DFT results

Formula	Space group	Case	Functional	Remark	²⁹Si isotropic hyperfine coupling constant [MHz]	Anisotropic part b of the silicon-29 hyperfine interaction (where A∥ = a + 2b) [MHz]
diamond cubic Si	-	rhenium interstitial, charge 0, spin 1/2, about D2 symmetry, nucleus: Si with 4 Si at 2.35 to 2.36 Å, 4.5 Å from the atom with the most spin, mean of 4 alike, the lower in isotropic coupling's size of 2 such	DD-PBE0 on HSE06 geometries	sensitive to the k-mesh; the isotropic part lacks core polarization	-11.2	-0.46
alpha-quartz SiO2	P3221	Ge on Si's site next to P on Si's site, charge 0, spin 1/2, about C1 symmetry, nucleus: Si with 4 O at 1.60 to 1.62 Å, 3.19 Å from the atom with the most spin	r2SCAN on HSE06 geometries	this charge is never the stable one; the isotropic part lacks core polarization	-32.5	-1.74
4H-SiC	P63mc	C on Si's site next to a vacancy of Si, 4H polytype, charge -1, spin 3/2, on the hexagonal site of Si and the quasi-cubic site of Si, about Cs symmetry, nucleus: Si with 4 C at 1.87 to 1.92 Å, 1.88 Å from the atom with the most spin, mean of 2 alike	DD-PBE0 on HSE06 geometries	the isotropic part lacks core polarization	11.2	0.24
beta-Si3N4	-	phosphorus–boron defect pair (P(Si)–B(Si)), charge -1, spin 1/2, about C1 symmetry, nucleus: Si with 4 N at 1.73 to 1.74 Å, 4.89 Å from the atom with the most spin	r2SCAN on HSE06 geometries	this charge is never the stable one; the isotropic part lacks core polarization	-36.0	-1.90